monoclinic PtPdGeSi (P2<sub>1</sub>) by DFT (PBE) => density of states within about 0.2 eV of the Fermi energy 0.267 states/eV per atom
zirconium(I) chloride, nanosheet by DFT (PBEsol) => density of states within about 0.2 eV of the Fermi energy 0.256 states/eV per atom
trigonal rhodium aluminide (P3m1) by optB86b-vdW => density of states within about 0.2 eV of the Fermi energy 0.610 states/eV per atom
rhombohedral VHfCN (R3m), -0.5% biaxial strain parallel to (0001) by WC => density of states within about 0.2 eV of the Fermi energy 0.426 states/eV per atom, average Fermi velocity 4.176 10⁵ m/s, strain energy per atom 0.752 meV atom⁻¹, mean in-plane stress σ<sub>∥</sub> (positive = tensile) -2.890 GPa
ThCr2Si2-type BaCo<sub>2</sub>As<sub>2</sub> (I4/mmm) by DFT-LDA => density of states within about 0.2 eV of the Fermi energy 0.979 states/eV per atom, largest on-site spin moment 0.000 μ_B
tetragonal NiInSi (I4mm) by rev-vdW-DF2 => density of states within about 0.2 eV of the Fermi energy 0.534 states/eV per atom, average Fermi velocity 7.826 10⁵ m/s
tetragonal ordered HgTe<sub>0.5</sub>S<sub>0.5</sub> (P4/mmm) by DFT (PBEsol) => density of states within about 0.2 eV of the Fermi energy 0.476 states/eV per atom, average Fermi velocity 6.513 10⁵ m/s
Sb (Pm-3m) by rSCAN (remark: doubtful) => density of states within about 0.2 eV of the Fermi energy 0.474 states/eV per atom
orthorhombic TaNiSi<sub>4</sub> (F222) by DFT (PBE) => density of states within about 0.2 eV of the Fermi energy 0.662 states/eV per atom
LaPd2Ge2 (I4/mmm), -1.5% uniaxial strain along [001] by optB88-vdW => density of states within about 0.2 eV of the Fermi energy 0.522 states/eV per atom, strain energy per atom 1.001 meV atom⁻¹, uniaxial stress σ (positive in tension) -1.182 GPa
rhombohedral HfTi<sub>2</sub>V<sub>2</sub>N<sub>5</sub> (R-3m), +1.6% uniaxial deformation along [0001], cell otherwise fixed by DFT (PBEsol) => density of states within about 0.2 eV of the Fermi energy 0.504 states/eV per atom, strain energy per atom 3.511 meV atom⁻¹, uniaxial stress σ (positive in tension) 7.715 GPa
tetragonal CoPt<sub>3</sub>Ge<sub>2</sub>Si<sub>2</sub> (P4mm) by DFT (PBEsol) => density of states within about 0.2 eV of the Fermi energy 0.218 states/eV per atom
monoclinic BaNi<sub>2</sub>As<sub>2</sub> (C2/m), -0.8% biaxial strain parallel to (001) by DFT (PBEsol) => density of states within about 0.2 eV of the Fermi energy 0.693 states/eV per atom, strain energy per atom 1.139 meV atom⁻¹, mean in-plane stress σ<sub>∥</sub> (positive = tensile) -1.142 GPa
Ti2TaW3 (P3m1) by TPSS => density of states within about 0.2 eV of the Fermi energy 1.055 states/eV per atom
AlCu (R-3m) by PW91 => density of states within about 0.2 eV of the Fermi energy 0.305 states/eV per atom, average Fermi velocity 9.796 10⁵ m/s
tetragonal RuNiGe<sub>2</sub> (P4/mmm), +3% biaxial strain parallel to (001) by DFT (PBE) => density of states within about 0.2 eV of the Fermi energy 0.619 states/eV per atom, strain energy per atom 13.90 meV atom⁻¹, mean in-plane stress σ<sub>∥</sub> (positive = tensile) 5.796 GPa
orthorhombic AuSn<sub>8</sub>Sb (C222) by DFT (PBE) => density of states within about 0.2 eV of the Fermi energy 0.518 states/eV per atom
CoNiSi4 (R-3m), +3% biaxial strain in the (0001) plane by PW91 => density of states within about 0.2 eV of the Fermi energy 0.211 states/eV per atom
MoCoCuAl6 (I4mm) by r2SCAN meta-GGA => density of states within about 0.2 eV of the Fermi energy 0.440 states/eV per atom
hexagonal Nb<sub>2</sub>VN<sub>3</sub> (P-6m2) by DFT (PBE) => density of states within about 0.2 eV of the Fermi energy 0.145 states/eV per atom
HfTaS2Te2, isolated sheet by DFT-LDA => density of states within about 0.2 eV of the Fermi energy 0.526 states/eV per atom
Pt3PdGe2Si2 (Pm), at 2 GPa by DFT (PBEsol) => density of states within about 0.2 eV of the Fermi energy 0.261 states/eV per atom
orthorhombic ZrNb<sub>2</sub>TiSi<sub>4</sub> (Pmm2), under 10 GPa pressure by MS2 => density of states within about 0.2 eV of the Fermi energy 0.487 states/eV per atom
cubic Pd<sub>2</sub>AgLi (Fm-3m) by DFT (PBE) (remark: doubtful) => density of states within about 0.2 eV of the Fermi energy 0.351 states/eV per atom